Calculations on random vacancies on the Si sublattice of CoSi₂ (Fm-3m) (12.1 per 100 lattice sites, i.e. 18% of the Si sublattice, ferromagnetic initialization, static lattice, directionally averaged) with LDA + Kubo-Greenwood on PBEsol geometries (remark: the true value may be far higher, owing to localization; the lattice partly rebuilt itself on relaxing; a cell changed shape, which a film might not allow; not fully relaxed) yield a spin-resolved residual resistivity for spin aligned with the starting magnetization of 520 μΩ-cm and a residual electrical resistivity of the down-spin subband alone (initial moments taken as spin up) of 520 μΩ-cm.